| crystal | system | method | remark | initial-state O 1s binding energy relative to the average for oxygen in the defect-free film [eV] | initial-state contribution to the O 1s binding energy shift, referenced to the same atom with no defect present [eV] |
|---|---|---|---|---|---|
| InGaZnO4 in a low-density amorphous state at 4.75 g/cm³ | O atom (bonded to 1 In, 1 Ga and 1 Zn; 3.69 Å from the defect) at an O vacancy holding one H (charge +1; as H on metal; the missing O was bonded to 3 In; nearest metals In at 2.0 Å, In at 2.2 Å, In at 2.3 Å, Ga at 3.2 Å and Zn at 3.6 Å) | r²SCAN | not checked against measurements; a learned potential made the glass; without the cell's charged background, about 0.2 eV higher per unit of positive charge; with the core hole its sign may differ | 0.15 | 0.07 |